Calculated properties

formula	symmetry	case	functional	capacity on filling it with Li [mAh/g]
Sr2Co3O8	P-1	element: Li	derived from the filling of voids (a learned potential's choice of filling)	55